Calculated properties

Formula	Symmetry	System	Theory	Remark	Defect formation enthalpy ΔH_f [eV]
tetragonal SnCr₂Te₄	I4₁/amd	neutral antisite Te on the Cr sublattice, 28-atom cell, from the pure elements	MS0	doubtful: it includes the strain energy of another functional's geometry	1.59
trigonal ordered Sn₀.₀₆₂₅Si₀.₉₃₇₅	P3m1	neutral Si vacancy (site 11 of 15), 64-atom cell, Sn-rich	AM05	doubtful: it includes the strain energy of another functional's geometry	2.71
hexagonal NbFeB₄	P6/mmm	neutral Fe vacancy, 24-atom cell, from the pure elements	PBEsol	-	0.26
Sr3Pd6Bi2Sb	P-3m1	neutral Sb-on-Bi antisite, 36-atom cell, from the pure elements	PBEsol	-	-0.26
trigonal Y₉Al₃N₂	P-3m1	neutral Al vacancy (site 2 of 2), 28-atom cell, from the pure elements	LDA	doubtful: it includes the strain energy of another functional's geometry	3.19
tetragonal Sr₂Au₄AlSn₃	P-4m2	neutral Sr vacancy, 30-atom cell, from the pure elements	r2SCAN+SOC	doubtful: it includes the strain energy of another functional's geometry	3.51
monoclinic ordered Sn₀.₂₅Ge₀.₇₅O₂	P2/m	neutral Ge vacancy (site 1 of 2), 48-atom cell, from the pure elements	PBEsol	-	11.87
hexagonal SrIr₂In₉	P6/mmm	neutral Ir vacancy, 36-atom cell, from the pure elements	r²SCAN	-	1.31
Ga6PAs2Sb3	P3m1	neutral Sb-on-P antisite, 48-atom cell, from the pure elements	LDA	doubtful: it includes the strain energy of another functional's geometry	0.16
tetragonal Nb₂PtNi	I4/mmm	neutral antisite Nb on the Ni sublattice, 36-atom cell, from the pure elements	HSE06	doubtful: it includes the strain energy of another functional's geometry	0.99
hexagonal Nb₄AuSiC₂	P-6m2	neutral Si vacancy, 32-atom cell, from the pure elements	r2SCAN+SOC	-	1.67
HfNi4Si2	P42/mnm	neutral Ni vacancy, 28-atom cell, from the pure elements	PET-OMat-S (machine-learned potential)	-	1.83
Sn2Ge3Si3	Amm2	neutral Ge-on-Sn antisite, 32-atom cell, from the pure elements	LDA	doubtful: it includes the strain energy of another functional's geometry	-0.15
MgGa12	Im-3	neutral H interstitial, 26-atom cell, Mg-rich	WC	doubtful: it includes the strain energy of another functional's geometry	0.69
In4Ga4P3As5	Pm	neutral Ga vacancy (site 3 of 4), 32-atom cell, from the pure elements	PBEsol	-	3.44
AlHfNbO6	P42nm	neutral Nb-on-Hf antisite, 36-atom cell, from the pure elements	BLYP	doubtful: it includes the strain energy of another functional's geometry	2.69
tetragonal TiCo₂Pt	P4/mmm	neutral Ti vacancy, 32-atom cell, from the pure elements	r2SCAN+rVV10	doubtful: the cells may be in different spin or electronic states, so their differences needn't come from the stated change	1.56
monoclinic Zr₄NiSi₄	C2/m	neutral Si vacancy (10-fold site), 27-atom cell, from the pure elements	r²SCAN	-	3.30
rhombohedral YMo₆Se₈	R-3	neutral interstitial Y, 30-atom cell, from the pure elements	TM	doubtful: it includes the strain energy of another functional's geometry	-1.12
tetragonal La₉ScSn₂	P4/mmm	neutral La vacancy (site 3 of 4), 24-atom cell, from the pure elements	LDA	doubtful: it includes the strain energy of another functional's geometry	1.76
monoclinic K₂SrZn₂S₄	C2/m	neutral K vacancy, 27-atom cell, from the pure elements	PBEsol	-	3.16
triclinic PdTe₄	P-1	neutral H interstitial defect, 30-atom cell, Pd-rich	rVV10	-	0.55
Al8PAs3Sb4	C2	neutral F interstitial, 32-atom cell, from the pure elements	LAK	doubtful: it includes the strain energy of another functional's geometry	-2.82
hexagonal Sc₃PtGa₅	P-62m	neutral antisite Ga on the Sc sublattice, 27-atom cell, from the pure elements	r²SCAN	-	2.55